O vacancy with added 2 H near the interface of orthorhombic Hf0.5Zr0.5O2(100) on amorphous SiO2, in o-Hf$_{0.5}$Zr$_{0.5}$O$_2$, 0.7 Å away from interface 1 by DFT-HSE06 (remark: one site in one model; the passivant doesn't stay bonded at the defect; its depth differs with its charge; not checked against measurements) -> binding energy (positive if bound) relative to 2 separate atoms of interstitial H 6.2 Å into the orthorhombic Hf0.5Zr0.5O2 (Fermi level at the VBM of orthorhombic Hf0.5Zr0.5O2) 0.39 eV